Simulation summary

Formula & Space group & Case & Functional & Remark & Result \\
\hline
TiCl4 on fluorinated rutile GeO2(110) (5.6 terminal F and 5.6 bridging F per nm²) & - & adsorbed as the whole molecule, 0.93 per square nanometre & r2SCAN+rVV10 in VASP & not checked against measurements; depends on the slab's thickness & adsorbate binding energy E_b (more negative = stronger binding) -0.41 eV \\
amorphous SiO2 (densified) & - & one HCl molecule, lowest-energy interstitial site of one cell, centre 2.38 Å from the nearest pristine host atom, shortest contact with the host H···O 1.89 Å, static configuration & r2SCAN+rVV10 & the glass is a bond-switching model; for the intact gas, which may also react with the glass & Bader charge q_mol of the molecule 0.01 e; length of the intramolecular bond (r_intra) 1.296 angstrom; largest shift in position of a host atom 0.41 angstrom; strain energy of the glass network 0.30 eV \\
atomic F coadsorbed with 8.0 preadsorbed O atoms per nm² on Mo(110) & - & slab cell with a surface area of 1.12 nm² & optB88-vdW//rev-vdW-DF2 & the same calculation in rev-vdW-DF2 missed its lab check on clean surfaces & adsorption energy ΔE_ads (exothermic negative) -5.02 eV; adsorption energy relative to that on the clean surface (positive = destabilized) 0.16 eV \\
freestanding (111)-oriented monoclinic HfO2 (P21/c) thin film with a thickness of 5 cation layers & - & after adsorption of 1 HCl per 49 Å² on each of the two surfaces & r2SCAN+rVV10 & not checked against measurements & separation of cation layers 1 and 2 (layer 1 outermost, mean of the two faces) 2.817 angstrom; separation of cation layers 2 and 3 (layer 1 outermost, mean of the two faces) 2.819 angstrom \\
nitrided SiO2 film on the Si(001) substrate & - & N atom (bonded to 1 H at 1.01 Å and 2 Si at 1.70 to 1.71 Å; 1.9 Å into the amorphous SiO2 from the interface) in a stack & DFT-HSE06 & one small model of the interface & q_IAO(N) in the ground state -1.08 e \\
gaseous GeBrI2 & - & name: bromodiiodogermyl radical & ωB97X-D3(BJ) & - & net atomic charge of germanium in the Hirshfeld scheme 0.23 e; net atomic charge of bromine in the Hirshfeld scheme -0.12 e; per-atom I Hirshfeld charge -0.06 e; integrated spin density on the Ge atom (Hirshfeld partitioning) 0.50; integrated spin density on the Br atom (Hirshfeld partitioning) 0.13; unpaired spin population on each iodine from Hirshfeld analysis 0.18 \\
gas-phase reaction Sb(OH)3 → Sb(OH)2 + OH & - & - & a collision-limit estimate on ωB97M-V//PBE0-D3(BJ) & not checked against measurements & log10 of an upper bound on the high-pressure rate constant in s⁻¹ at 200 °C -23.4; log10 of an upper bound on the high-pressure rate constant in s⁻¹ at 300 °C -16.2; log10 of an upper bound on the high-pressure rate constant in s⁻¹ at 400 °C -11.2 \\
Si2N2O & #36 & (Al_Si–H_i) defect complex, charge -1, spin 1/2, about C1 symmetry, nucleus: Si with 1 O at 1.62 Å and 3 N at 1.71 to 1.73 Å, 2.89 Å from the atom with the most spin & DD-PBE0 on HSE06 geometries & this charge is never the stable one; the isotropic part lacks core polarization & ²⁹Si isotropic hf coupling (A_xx + A_yy + A_zz)/3 -1.04 MHz; ²⁹Si dipolar hyperfine coupling T (A∥ = a_iso + 2T) -0.53 MHz \\
clean amorphous Al2O3 surface & - & reaction Al(acnac)* + Hacnac(g) → Al(acnac)2* + H* (on O) (acnac = 4-iminopent-2-en-2-olate) at a top Al atom (originally bonded to 3 O), 1.11 nm² slab cell & RPBE//r2SCAN+rVV10 & not checked against measurements; a state may be metastable; crowded by its periodic images; one patch of a glass that a learned potential made & ΔE_uptake of the ligand -0.87 eV \\
single Sn atom on S-deficient freestanding monolayer 1T-SnS2, one S atom removed from the top surface & - & relaxed adsorption configuration, approached from below & r2SCAN+rVV10 & this method missed its lab check & z (mid-plane of the sheet = 0) -3.31 angstrom \\
β-Si3N4(0001) terminated with 6.0 Cl/nm² and 6.0 NH/nm² & - & reaction Mo(CO)6 → Mo(CO)5* + CO, lateral cell area 1.50 nm², under 10 Pa of gas & transition-state theory on ωB97M-V//r2SCAN+rVV10 & r2SCAN+rVV10 missed its lab check on sticking probabilities & log10(r_net / s⁻¹) per site at 150 °C, competing reactions neglected -12.2; log10(r_net / s⁻¹) per site at 250 °C, competing reactions neglected -9.8; log10(r_net / s⁻¹) per site at 350 °C, competing reactions neglected -8.0; log10(r_net / s⁻¹) per site at 450 °C, competing reactions neglected -6.8 \\
Si(100)-(2×1) with Br-saturated dimers (1 Br on each dimer Si) & - & one impact of a neutral 25 eV Ar atom, incident along the normal, on a line that passes 0.93 Å from Br 2.1 Å above the top and 0.70 Å from Si at the top, slab at 0 K, depths below the host's highest atom, negative above it & r2SCAN molecular dynamics & one trajectory, not a mean & instantaneous projectile kinetic energy (t = 1.2 fs) 25.02 eV; instantaneous projectile kinetic energy (t = 7.1 fs) 24.97 eV; instantaneous projectile kinetic energy (t = 13 fs) 24.29 eV; instantaneous projectile kinetic energy (t = 19.2 fs) 20.10 eV; instantaneous projectile kinetic energy (t = 26.8 fs) 8.85 eV; instantaneous projectile kinetic energy (t = 28.6 fs) 7.78 eV \\
a-InGaZnO (In:Ga:Zn = 4:2:3) & - & In atom (bonded to 5 O; 2.59 Å from the defect) at interstitial H (charge +1; as a hydroxyl; nearest metals Zn at 2.4 Å, In at 2.5 Å, Zn at 2.5 Å, In at 2.6 Å and In at 2.6 Å) & DFT-r2SCAN & not checked against measurements; a learned potential made the glass; without the cell's charged background, about 0.2 eV higher per unit of positive charge; with the core hole its sign may differ & initial-state In 1s core-level shift (CLS) from the mean In binding energy in the defect-free film -0.09 eV; In 1s binding energy shift without final-state effects, relative to the same atom in the absence of the defect 0.06 eV \\
the reaction RuCp2* → Ru(cyclo[CCHCHCHCH])(Cp)* + H* on Al-terminated RuAl(100) precovered with 22.3 Ru per nm² & - & 1.61 nm² cell & harmonic transition-state theory on rev-vdW-DF2 & this method missed its lab check on clean surfaces' barriers; the barrier may be far too high, as the path may not begin at the reactant's lowest pose; the program warned about an electronic state; the search may have missed a lower arrangement of the layer; may be too fast, as any rise to the separated fragments isn't counted & log10 of the reaction probability per incident gas molecule at 300 °C 0.0 \\
AlH(CH3)2Br adsorbate on Al3Ti(110), Al-terminated & - & - & RPBE//rev-vdW-DF2 & the same calculation in rev-vdW-DF2 missed its lab check; some starts fell apart, so it may be short-lived & E_form using solid Al and HBr, CH4 and H2 gases as references -0.10 eV \\
4H-SiC & #186 & (N_C–O_C) defect complex, 4H polytype, charge 0, spin 1/2, on the hexagonal site of C and the quasi-cubic site of C, about Cs symmetry, nucleus: Si with 4 C at 1.87 to 1.90 Å, 3.1 Å from the atom with the most spin, mean of 2 alike & r2SCAN on HSE06 geometries & this charge is never the stable one; the isotropic part lacks core polarization & ²⁹Si isotropic hf coupling (A_xx + A_yy + A_zz)/3 -39.6 MHz; ²⁹Si dipolar hyperfine coupling T (A∥ = a_iso + 2T) -0.70 MHz \\
ScPd2Ga & Fm-3m & r2SCAN structure & r2SCAN + SOC & the lattice has imaginary phonons at 295 K in one or more functionals & ρλ at constant λ 9.62 ×10⁻¹⁶ Ω m² \\
amorphous InGaZnO4 & - & O atom (of a hydroxyl; neighbours Ga at 1.92 Å (which has 4 O), In at 2.22 Å (6 O); H at 0.975 Å; 0.97 Å from the defect) at interstitial H (charge -1; as a hydroxyl; nearest metals Ga at 2.4 Å, Zn at 2.7 Å, In at 2.7 Å, Ga at 2.9 Å and Ga at 3.0 Å) & DFT-r2SCAN & not checked against measurements; a learned potential made the glass; metals trap two of the electrons, and in HSE06 such forms are almost never as stable as charge +1; includes a lasting rearrangement of the glass; without the cell's charged background, about 0.2 eV higher per unit of positive charge; with the core hole its sign may differ & initial-state O 1s core-level shift (CLS) from the mean O binding energy in the defect-free film 0.84 eV; O 1s binding energy shift without final-state effects, relative to the same atom in the absence of the defect 0.60 eV \\
CuAl2 & #140 & bromine trapped by the aluminum vacancy, relative to the vacancy-free host, Br adjacent to 6 Al and 4 Cu, HBr as Br source and H2 as by-product, pure Al as reservoir for the removed Al & RPBE on rescaled r2SCAN geometries & not checked against measurements & solution energy E_sol excluding zero-point energy 2.40 eV; ΔE_sol (with r2SCAN ZPE correction) 2.39 eV \\
B2 adsorbate on TaSi2(10-12), Si-terminated & - & - & r2SCAN+rVV10//rev-vdW-DF2 & the same calculation in rev-vdW-DF2 missed its lab check & formation energy relative to BH3(g) and H2(g) -1.64 eV \\
t-HfO2:Gd (P42/nmc) with 12.5% Gd on the cation sublattice and 3.12% charge-compensating V_O on the O sublattice & - & coherent with the (111) plane of the polar phase at -2% biaxial strain, in its own most stable orientation, one SQS supercell (Hf28Gd4O62) & r2SCAN+rVV10 & not checked against measurements; the tetragonal cell is distorted, and is tetragonal only on average & mean optical dielectric constant 4.67 \\
3C-SiC (space group F-43m) doped with 1.8×10²¹ cm⁻³ In occupying 3.7% of the C sites & - & neutral dopants arranged periodically, fixed undoped r2SCAN cell, without spin-orbit interaction & LAK on r2SCAN geometries & not checked against measurements; one dopant per cell can't show mixed charge states & ratio of free-carrier concentration in the host bands to dopant concentration 0.00 \\
substitutional I at a site 4.2 Å below the Ru(0001) surface & - & - & rev-vdW-DF2 & this method missed its lab check on pure metals & E_f(I_Ru) vs. HI(g) − 0.5 H2(g) and solid Ru 3.57 eV \\
adsorbed SiHCl on the Si-terminated (011) facet of PtSi (axes chosen so that b < a < c) & - & - & r2SCAN+rVV10//rev-vdW-DF2 & the same calculation in rev-vdW-DF2 missed its lab check & formation energy E_f with respect to gaseous SiH4, HCl and H2 -1.44 eV \\
gas-phase dissociative electron attachment e⁻ + nBuOH → nPr + CH2OH⁻ & - & parent molecule: 1-butanol & CCSD(T)//ωB97X-D3(BJ) & not checked against measurements & minimum energy thermochemically required for the reaction at 0 K 3.84 eV \\
gaseous NiCl2(OH2) & - & name: aquadichloronickel & B2GP-PLYP-D3(BJ)//ωB97X-D3(BJ) & not checked against measurements; an electronic state is unsure & vertical IP 10.80 eV \\
gaseous ZnCl(NCMe) & - & name: (acetonitrile)chlorozinc & ωB97M-V//ωB97X-D3(BJ) & not checked against measurements & adiabatic ionization energy 5.77 eV \\
amorphous GeS2 & - & one Ar atom, at one cell's bottleneck, centred 2.34 Å from the nearest atom of the undisturbed glass, closest contact Ar to S 3.11 Å & PBE0-D3(BJ) on r2SCAN+rVV10 geometries & not checked against measurements; a learned potential made the glass; what the saddle joins is unconfirmed; the barrier is only a lower bound for its path & energy barrier for permeation from the gas phase to the highest saddle point on the most favourable path through the glass 0.66 eV; diffusion energy barrier ΔE_diff (top of the easiest pathway through the glass, with the lowest-energy site as zero) 0.84 eV \\
a-InGaZnO (In:Ga:Zn = 10:1:1) & - & In atom (neighbours O at 2.08, 2.11, 2.21, 2.23 and 2.43 Å; H at 1.87 Å; nearest metal In at 3.11 Å; 1.87 Å from the defect) at interstitial H (charge -1; as H on metal; nearest metals In at 1.9 Å, In at 2.2 Å, In at 2.6 Å, In at 3.2 Å and In at 3.3 Å) & DFT-r2SCAN & such values missed their lab check, which had only other elements; a learned potential made the glass; usually not the lowest form at this charge & ¹¹⁵In C_Q 364 MHz; asymmetry parameter η of the electric field gradient tensor 0.55 \\
Os & #194 & unsupported (11-20) film with a thickness of 1.78 nm, made, number of atomic layers: 13, T: 300 K, transport axis: [1-100] & RPBE on rescaled r2SCAN geometries & not checked against measurements; the relaxation wasn't fully converged; functionals differ widely on its moments & ballistic conductance per width G/W at -0.2 eV relative to the Fermi level 13.8 G₀/nm; ballistic conductance per width G/W at -0.1 eV relative to the Fermi level 14.3 G₀/nm; ballistic conductance per width G/W at +0.1 eV relative to the Fermi level 15.7 G₀/nm; ballistic conductance per width G/W at +0.2 eV relative to the Fermi level 16.2 G₀/nm \\
rhombohedral perovskite LaAlO3 & - & N_O center, minimum-energy configuration at every charge state & DFT-HSE06 & rough, as the host's stress is far from linear; not checked against measurements & relaxation volume in charge state 0 2.5 Å³ \\
Rh/Rh(111), single adatom at an A-type step with alternating Rh and Al edge atoms & - & - & RPBE & the added element's arrangement is assumed & relative energy of the lower-edge step site (terrace = 0) -1.211 eV \\